Q: What does r2SCAN+U give for BaCo2(P2O7)2 (#2)?
A: The Neel temperature is 37 K, the mean field temperature is 60 K, the Curie Weiss temperature is -71 K, the magnon bandwidth is 8.4 meV, the fastest magnon speed is 5.4 km/s and the slowest magnon speed is 1.6 km/s.

Task: estimate the r2SCAN result for Y3Sc3NiTe2 (#189).
Answer: electrons per atom (filled shells, Y 4d) 2.4, band centre from the Fermi level (filled shells, Y 4d) -1.93 eV, electrons per atom (filled shells, Sc 3d) 1.8, band centre from the Fermi level (filled shells, Sc 3d) -1.28 eV, electrons per atom (filled shells, Ni 3d) 8.8 and band centre from the Fermi level (filled shells, Ni 3d) -2.24 eV

Q: What does r2SCAN give for La2PtGa (P21/m)?
A: The absorption of a small sphere in water (400 to 700 nm) is 26 μm²/μm³ and the absorption of a small sphere in water (700 to 1350 nm) is 5.5 μm²/μm³.

Task: estimate the r2SCAN result for LaPd4Ga6 (P-6m2).
Answer: field gradient Vzz (La) -7.88 ×10²¹ V/m², field gradient's asymmetry (La) 0.00, quadrupole coupling size (La) 39.3 MHz and highest NQR line (La) 8.41 MHz

Task: estimate the r2SCAN result for CaPt2AlSi (#119).
Answer: field gradient Vzz (Ca) 2.83 ×10²¹ V/m², field gradient's asymmetry (Ca) 0.00, quadrupole coupling size (Ca) 2.79 MHz, highest NQR line (Ca) 0.599 MHz, field gradient Vzz (Al) -0.46 ×10²¹ V/m² and field gradient's asymmetry (Al) 0.00

Task: estimate the r2SCAN+rVV10 result for BaLa4Sb5 (#71).
Answer: permittivity at 633 nm (ε1) 5.6 and permittivity at 633 nm (ε2) 7.1

Q: What does r2SCAN+SOC give for Sn4SeS3 (#6)?
A: The valence spin splitting is 6 meV and the conduction spin splitting is 15 meV.

Task: estimate the r2SCAN+rVV10 result for RbNaHfS3 (#15).
Answer: nearest neighbours (Hf–S) 2.34 Å, nearest neighbours (Na–S) 2.70 Å and nearest neighbours (Rb–S) 3.41 Å

Task: estimate the r2SCAN+U result for Ba6Co5O15 (#1).
Answer: magnetisation 0.095 T

Q: What does r2SCAN give for SrPd4GaSn2 (#166)?
A: The quadrupole coupling size (Ga) is 9.99 MHz, the highest NQR line (Ga) is 4.99 MHz, the field gradient Vzz (Sn) is 9.38 ×10²¹ V/m² and the field gradient's asymmetry (Sn) is 0.00.

Q: What does r2SCAN give for NaPd3Sn2 (P6mm)?
A: The states at the Fermi level per eV per atom of its element (Pd 4d) is 0.46, the states at the Fermi level per eV per atom of its element (Sn 5s) is 0.049 and the states at the Fermi level per eV per atom of its element (Sn 5p) is 0.65.

Task: estimate the r2SCAN result for Ba6RhPt2 (#58).
Answer: states at Fermi level with spin-orbit coupling 0.60 per eV per atom